Calculated properties

| compound | space group | case | method | remark | result |
|---|---|---|---|---|---|
| unmodified tungsten (110) | - | ordered monolayer of the thiol C8H18S (R-SH → RS* + ½ H2, R = octyl), molecular coverage 4.72 nm⁻², 1 per periodic cell | rev-vdW-DF2 | this kind of calculation missed its lab check; such tilts were far too large | angle between the chain axis and the surface normal 35 deg |
| LaAg3Al2 | P6/mmm | r2SCAN structure | r2SCAN with spin–orbit coupling | - | average Fermi velocity 5.80 ×10⁵ m/s |
| Ge | - | C–H defect pair (C_Ge–H_i), at the measured lattice, charge -1, atom: Ge with 3 Ge at 2.47 Å and 1 C at 3.17 Å, 2.1 Å from the defect | r2SCAN | - | Ge Bader charge q (ground state) -0.01 e; Ge Bader charge variation ΔQ with respect to the perfect lattice -0.01 e |
| wet-etch step in which HCl in water breaks the Ga-N bond of the GaN cluster model Ga(OH)2(H2O)-NHGa(OH)2(H2O) | - | extra explicit H2O: 3, etchant: 1 mol/L, preassociated, pathway: metal binds incoming ligand first | B3LYP-D4/C-PCM | this method missed its lab check; the metal has fewer neighbors than in many solids, so may react far more easily than its film; the metal may hold too few waters; ωB97M-V's barriers on metals are below measured ones; forms with a further bridge, which can be much lower, were left out | rise in G at 25 °C evaluated between the same two points as the ωB97M-V barrier 65.7 kJ mol⁻¹ |